compound	case	functional	remark	result
unfunctionalized GaN(10-10)	ordered monolayer of C6H6O (R-OH → RO* + H*, R = phenyl, H* on a surface anion), 2.43 molecules per nm², 2 per cell	BEEF-vdW on rev-vdW-DF2 geometries	not checked against measurements	monolayer formation energy per molecule from the uncoated substrate and the vapor (negative values favorable) -2.74 eV
cuprite (dicopper oxide)	interstitial germanium atom (Ge_i), in the lowest form on its migration path	HSE06 hybrid DFT	a rival form or path lies close; not checked against measurements	relaxation volume at charge +2, Fermi level at the top of the valence band 19.5 Å³; relaxation volume ΔV_rel of the +2 charge state, Fermi energy at the conduction band edge 27.1 Å³
reaction Rh(acac)(cod)* → Rh(acac)* + cod* on Rh(111) precovered with 11.4 Al per nm²	1.57 nm² cell, acac: acetylacetonate, cod: 1,5-cyclooctadiene	rev-vdW-DF2	the layer has a lower arrangement that the search missed; the barrier may be far too high, as the path may not begin at the reactant's lowest pose; the saddle has no imaginary mode on a rigid slab; the surface itself rearranges; the search may have missed a lower arrangement of the layer	breaking Rh-C bond distance at the TS 3.25 Å; net Bader charge of the adsorbate at the transition state -3.91 e; change in forward activation energy on including zero-point energy -0.05 eV
oxidation of Si(OH)2F-CH2SiH3 at its Si-C bond by HO2⁻ ion in water (cluster model of SiC or SiCO)	3 further explicit waters, etchant at 1 mol/L, multistep oxidation	ωB97M-V/C-PCM//B3LYP-D4	this method missed its lab check; probably too high, as this functional overestimates saddles with a long O-O bond	Gibbs energy of the second transition state relative to the separated reactants, C–O forms, Si–C breaks, O–O breaks and H transfer, 25 °C 107.4 kJ mol⁻¹